{"formula": "monoclinic SnTh3N3", "sg": "C2/m", "xc": "r2SCAN meta-GGA", "C44 [GPa]": 52.8, "C55 [GPa]": 54.8, "C66 [GPa]": 45.9, "C15 [GPa]": 7.7, "C25 [GPa]": -1.1, "C35 [GPa]": -6.9}
{"formula": "Co3O2F4", "sg": "P21/c", "xc": "r2SCAN+U shifted to the HSE06 gap", "calculated E_onset − Eg [eV]": 0.01, "photon energy at which the direct absorption coefficient reaches 10 μm⁻¹ [eV]": 2.53, "direct contribution to the absorption coefficient at 589 nm [per μm]": 0.00, "ideal solar cell efficiency for a 0.5 μm thick absorber with direct absorption only [%]": 12.2}
{"formula": "SrWO2N", "sg": "P1", "xc": "r2SCAN meta-GGA", "⟨q_Bader⟩(Sr) [e]": 1.61, "⟨q_Bader⟩(W) [e]": 2.57, "⟨q_Bader⟩(O) [e]": -1.33, "⟨q_Bader⟩(N) [e]": -1.51}
{"formula": "tetragonal Mo5Ta2Ti", "sg": "I4/mmm", "xc": "r2SCAN meta-GGA", "Mo–Mo nearest-neighbor distance [Å]": 2.76, "minimum tantalum–molybdenum bond distance d_min [Å]": 2.76, "minimum titanium–molybdenum bond distance d_min [Å]": 2.76}